AgCd$_2$AlS$_4$ (I-42m, No. 121) by DFT (r2SCAN) => most intense Raman peak 249 cm⁻¹, percentage of the total Raman spectral area in the strongest line 42, scattering efficiency of the strongest Raman line 480 ×10⁻⁹ per cm per sr, Raman efficiency summed over all modes 1100 ×10⁻⁹ per cm per sr, average high-frequency dielectric constant ε$_∞$ 5.34
BaZnPF (P4/nmm, No. 129) by DFT (r2SCAN) => rms displacement of Ba along c at 298 K 0.095 angstrom, square root of the mean-square displacement (MSD) of Ba along an axis normal to c at 298 K 0.090 angstrom, rms displacement of Zn along c at 298 K 0.107 angstrom, square root of the mean-square displacement (MSD) of Zn along an axis normal to c at 298 K 0.101 angstrom, rms displacement of P along c at 298 K 0.093 angstrom, square root of the mean-square displacement (MSD) of P along an axis normal to c at 298 K 0.089 angstrom
SrBi$_2$B$_4$O$_{10}$ (P-1, No. 2) by DFT (r2SCAN) => mean polar LO phonon energy 52 meV
Sr2AuN (Cmcm), holes by r2SCAN+SOC (remark: The undoped crystal's own electrons and holes change the coefficient by 10 μV/K or more up to 10²⁰ per cm³ at 300 K, up to 10²⁰ at 600 K and up to 10²¹ at 900 K, and the second set's often at heavier doping and lower temperature too. Those values, of which some even have their sign reversed, hang on the gap, and on giving electrons and holes the same relaxation time. r2SCAN can close a real gap. HSE06 gives these bands a gap of 0.05 eV) => maximum PF/τ at room temperature 16 ×10¹⁰ W/(m K² s), maximum PF/τ at 600 K 11 ×10¹⁰ W/(m K² s), maximum PF/τ at 900 K 8.9 ×10¹⁰ W/(m K² s)
LaCrWO6 (P-31c) by r2SCAN+U and HSE06 => ε$_{inf}$ 4.33, lattice contribution to the permittivity ε$_{latt}$ 23.4, index of refraction (n) 2.08, optical birefringence 0.170, reflectance in the transparent region below the gap 0.123, clamped-ion polarisability 15.0 Å³ per formula unit
perovskite NaOsO$_3$ by DFT (r2SCAN) => phonon free energy F$_{ph}$(50 K) 64 meV atom⁻¹, phonon free energy F$_{ph}$(100 K) 62 meV atom⁻¹, phonon free energy F$_{ph}$(200 K) 54 meV atom⁻¹, phonon free energy F$_{ph}$(298 K) 37 meV atom⁻¹, phonon free energy F$_{ph}$(600 K) -51 meV atom⁻¹, phonon free energy F$_{ph}$(1000 K) -223 meV atom⁻¹
thallium(I) arsenate (Tl$_3$AsO$_4$) (P6$_3$, No. 173) by DFT (r2SCAN) => frequency of the strongest IR mode 777 cm⁻¹, IR intensity of the most intense mode 1376 km/mol, combined IR intensity of all vibrational modes 4282 km/mol, highest LO frequency of the IR-active modes 811 cm⁻¹
Ba$_2$Mg$_3$H$_{10}$ (C2/m, No. 12), negative charge carriers (e⁻) by r2SCAN+SOC => thermoelectric power (TEP) at room temperature with doping of 1e+18 per cubic centimetre -496 uV/K, thermoelectric power (TEP) at room temperature with doping of 1e+19 per cubic centimetre -302 uV/K, thermoelectric power (TEP) at room temperature with doping of 1e+20 per cubic centimetre -131 uV/K, thermoelectric power (TEP) at room temperature with doping of 1e+21 per cubic centimetre -30 uV/K